Computed values

1. TiHf3CN3 [Cm]: PBEsol density of states within about 0.4 eV of the Fermi level 0.300 states/eV per atom
2. InNi2La2 [P4/mbm]: PBEsol density of states within about 0.4 eV of the Fermi level 0.718 states/eV per atom
3. NbTiHfN3 [C2]: PBEsol density of states within about 0.4 eV of the Fermi level 0.373 states/eV per atom
4. Ag3Mg [I4/mmm]: PBEsol density of states within about 0.4 eV of the Fermi level 0.284 states/eV per atom
5. LaRu3Si2 [P6/mmm]: r²SCAN (remark: doubtful: it relaxed to a cell whose proportions differ from the given one's by over 8%) density of states within about 0.4 eV of the Fermi level 0.409 states/eV per atom
6. hcp Al [P63/mmc]: PBEsol density of states within about 0.4 eV of the Fermi level 0.413 states/eV per atom
7. NbSiC2 [R3m], bismuth on the silicon site (Bi_Si), 1 of 7 replaced: PBE density of states within about 0.4 eV of the Fermi level 0.385 states/eV per atom
8. NbHf2CN2 [I4mm]: PBEsol density of states within about 0.4 eV of the Fermi level 0.317 states/eV per atom
9. Nb2CN [R-3m], neutral N vacancy, 28-atom cell: PBEsol density of states within about 0.4 eV of the Fermi level 0.341 states/eV per atom
10. CaCu5-type LaCu5 [P6/mmm], Hf substituting for La, 25% Hf: SCAN density of states within about 0.4 eV of the Fermi level 0.558 states/eV per atom
11. CrWVN3 [P3m1]: optB88-vdW density of states within about 0.4 eV of the Fermi level 0.694 states/eV per atom
12. SnCa2PBr3 [P4/mmm]: r²SCAN density of states within about 0.4 eV of the Fermi level 0.091 states/eV per atom, highest zone-centre vibration of the computed cell 212.0 cm⁻¹